Calculated properties

At the r²SCAN level, orthorhombic La2ScZrN4 (space group #74) shows a cell volume per atom of 14.7 A^3/atom.
At the r2SCAN+rVV10 level, rhombohedral Sr3Pb3Bi6Te16 (space group #166) shows a cell volume per atom of 35.2 A^3/atom.
At the BEEF-vdW level, monoclinic FePtP6 (space group #12) shows a magnetic moment of 0.00 μB/atom.
According to r²SCAN, tetragonal TlAuS2 (space group #127) has a bulk elastic modulus of 33 GPa.
At the r²SCAN level, Nd2Rh2Al (space group Fdd2) shows a shear modulus of 28 GPa and an E of 76 GPa.
At the r²SCAN level, monoclinic Ni3Ge2Si (space group #14) shows a cell volume per atom of 12.8 A^3/atom.
At the r2SCAN+rVV10, against HSE06's band edges level, H_i in hexagonal aluminium monotelluride (space group #194) shows a donor level below the CBM of 0.83 eV, an acceptor ionisation energy (EA − EV) of 0.64 eV, a depth of the defect's deepest level from the nearer band edge of 0.64 eV and a formation energy of H_i⁺ at the VBM of 0.70 eV.
At the r2SCAN+rVV10 level, orthorhombic Rb4TiSiAs4 (space group #23) shows a cell volume per atom of 32.0 A^3/atom.
At the r2SCAN+rVV10 level, trigonal Y9In3N2 (space group #164) shows a bulk elastic modulus of 73 GPa.
According to r²SCAN, tetragonal TiMnIrAl (space group #119) has a cell volume per atom of 14.4 A^3/atom.
According to HSE06, orthorhombic Ba5(BO3)3Br (space group #62) has a calculated smallest valence-to-conduction band separation at the same k-point of 5.73 eV.
According to r²SCAN, Pr3Fe2Sb6 (space group P2/c) has a density of 7.16 g/cm3, a decomposition energy (negative if stable) of 45 meV/atom and a DOS at the Fermi level of 0.30 per eV per atom.
According to r²SCAN, monoclinic Zn3FeTa2N6 (space group #4) has a density of 7.68 g/cm3, a decomposition energy (negative if stable) of 59 meV/atom and a cohesive energy of 5.09 eV atom⁻¹.
According to GGA-PBEsol, cubic CsPaO3 (space group #221) has a weighted surface energy of the Wulff shape of 0.82 J/m², a flatness of the minimum-surface-energy crystal shape of 1, a particle elongation (Gibbs–Wulff construction) of 1, an ECS sphericity of 0.94 and a 5 nm particle formation energy of -2.996 eV atom⁻¹.
At the HSE06 level, BeAu2HfTe4 (space group P-42m) shows a magnetic moment of 0.00 μB/atom.
At the r2SCAN+U+rVV10 level, triclinic Cu3Ge4O10(OH)2 (space group #2) (remark: the magnetic order is undecided) shows a magnetic moment of 0.05 μB/atom.